YZr₄N₄ [I4/m] by r²SCAN => phonon-limited resistivity at 300 K along the most conductive direction (r2SCAN, with any spin-orbit correction) 25.29 μΩ-cm
Ca₂ZnSi [Amm2], spin-orbit: if heavy by r²SCAN => phonon-limited resistivity at 300 K along the most conductive direction (r2SCAN, with any spin-orbit correction) 27.86 μΩ-cm, resistivity along the most resistive direction divided by that along the least resistive (r²SCAN, any spin-orbit correction included) 1.88, phonon contribution to the resistivity at 77 K from Ziman's formula with the r2SCAN functional and any spin-orbit coupling (SOC) correction 5.24 μΩ-cm, phonon-limited TCR at 300 K (r2SCAN, including any SOC correction) 0.364 % per K, Drude relaxation time at 300 K (r2SCAN, with any spin-orbit correction) 18.1 fs, unscreened free-carrier plasma energy (r2SCAN meta-GGA, any SOC correction included) 2.79 eV
Nb₃GaC₂ [P6₃/mmc] by r²SCAN => phonon-limited resistivity at 300 K along the most conductive direction (r2SCAN, with any spin-orbit correction) 54.87 μΩ-cm
Zr4NbC5 [I4/mmm] by r²SCAN => phonon-limited resistivity at 300 K along the most conductive direction (r2SCAN, with any spin-orbit correction) 22.16 μΩ-cm
MgNi₅As₂ [Immm] by r²SCAN => phonon-limited resistivity at 300 K along the most conductive direction (r2SCAN, with any spin-orbit correction) 35.25 μΩ-cm
Zr6N5 [C2/m] by r²SCAN => phonon-limited resistivity at 300 K along the most conductive direction (r2SCAN, with any spin-orbit correction) 38.21 μΩ-cm
NbMo₃ [Fm-3m] by r²SCAN => phonon-limited resistivity at 300 K along the most conductive direction (r2SCAN, with any spin-orbit correction) 5.71 μΩ-cm
CaZn₁₁ [I4₁/amd] by r²SCAN => phonon-limited resistivity at 300 K along the most conductive direction (r2SCAN, with any spin-orbit correction) 14.43 μΩ-cm
YZr2N3 [P-3m1], spin-orbit: if heavy by r²SCAN => phonon-limited resistivity at 300 K along the most conductive direction (r2SCAN, with any spin-orbit correction) 18.15 μΩ-cm, resistivity along the most resistive direction divided by that along the least resistive (r²SCAN, any spin-orbit correction included) 1.18, phonon contribution to the resistivity at 77 K from Ziman's formula with the r2SCAN functional and any spin-orbit coupling (SOC) correction 1.54 μΩ-cm, phonon-limited TCR at 300 K (r2SCAN, including any SOC correction) 0.440 % per K, Drude relaxation time at 300 K (r2SCAN, with any spin-orbit correction) 6.7 fs, unscreened free-carrier plasma energy (r2SCAN meta-GGA, any SOC correction included) 6.17 eV
Ti2AlSi3 [Amm2] by r²SCAN => phonon-limited resistivity at 300 K along the most conductive direction (r2SCAN, with any spin-orbit correction) 12.99 μΩ-cm
CaPdIn₂ [Cmcm] by r²SCAN => phonon-limited resistivity at 300 K along the most conductive direction (r2SCAN, with any spin-orbit correction) 12.01 μΩ-cm
antiperovskite La3InO [Pm-3m], spin-orbit: if heavy by r²SCAN => phonon-limited resistivity at 300 K along the most conductive direction (r2SCAN, with any spin-orbit correction) 26.64 μΩ-cm, resistivity along the most resistive direction divided by that along the least resistive (r²SCAN, any spin-orbit correction included) 1.00, phonon contribution to the resistivity at 77 K from Ziman's formula with the r2SCAN functional and any spin-orbit coupling (SOC) correction 4.82 μΩ-cm, temperature coefficient of resistivity (TCR) due to electron-phonon scattering at 300 K 0.359 % per K, Drude relaxation time at 300 K (r2SCAN, with any spin-orbit correction) 13.0 fs, unscreened free-carrier plasma energy (r2SCAN meta-GGA, any SOC correction included) 3.75 eV
ScTcAl [Imma] by r²SCAN => phonon-limited resistivity at 300 K along the most conductive direction (r2SCAN, with any spin-orbit correction) 22.87 μΩ-cm
Sr2Al7Ge [P4mm] by r²SCAN => phonon-limited resistivity at 300 K along the most conductive direction (r2SCAN, with any spin-orbit correction) 19.12 μΩ-cm
Sc₄Ru₇Ge₆ [Im-3m] by r²SCAN => phonon-limited resistivity at 300 K along the most conductive direction (r2SCAN, with any spin-orbit correction) 94.95 μΩ-cm
Ti5Si3 [P63/mcm] by r²SCAN => phonon-limited resistivity at 300 K along the most conductive direction (r2SCAN, with any spin-orbit correction) 30.72 μΩ-cm